{"formula": "HfSn3", "sg": "Pmmm", "xc": "r2SCAN meta-GGA", "E_form [eV/atom]": -0.15}
{"formula": "CaCuP4O12", "sg": "C2/c", "xc": "r2SCAN meta-GGA", "E_form [eV/atom]": -2.34}
{"formula": "AgSbTe", "sg": "P3̄m1", "xc": "r2SCAN+rVV10", "E_form [eV/atom]": -0.04}
{"formula": "Co₅Al₂Te₃", "sg": "P2₁/m", "xc": "r2SCAN+rVV10", "E_form [eV/atom]": -0.07}
{"formula": "CoAl₂", "sg": "P6̄2m", "xc": "r2SCAN meta-GGA", "E_form [eV/atom]": -0.33}
{"formula": "Al₂CO", "sg": "Pna2₁", "xc": "r2SCAN meta-GGA", "E_form [eV/atom]": -1.43}
{"formula": "LaNiInRuO₆", "sg": "P4₂", "xc": "r2SCAN+U", "E_form [eV/atom]": -2.06}
{"formula": "FeSi₃", "sg": "Cmmm", "xc": "r2SCAN meta-GGA", "E_form [eV/atom]": -0.02}